First-principles data

Crystal & System & Method & Remark & Zn 2p3/2 BE shift from the substrate signal [eV] & Zn 2p3/2 BE shift from the substrate line (initial-state part only) [eV] & Zn 2p3/2 core-level shift from the substrate line (final-state part only) [eV] \\
\hline
amorphous InGaZnO4 surface at a coverage of 6.9 OH per nm² & surface Zn atom (bonded to 4 O; 1.5 Å below the adsorbate-free surface's top heavy atom) beside the adsorbed product of the step O-H* + O-Mg(C5H5)* → (O)2Mg* + CpH (earlier: MgCp2 binds at O-H and loses Cp as CpH), areal coverage of 0.86 per square nanometer & r2SCAN ΔSCF on r2SCAN+rVV10 geometries & its lab check passed, but had no case like this; one small patch, and a learned potential made the glass; the surface is metastable, as it has a lower form; the product may have lower forms & 0.10 & -0.15 & 0.25 \\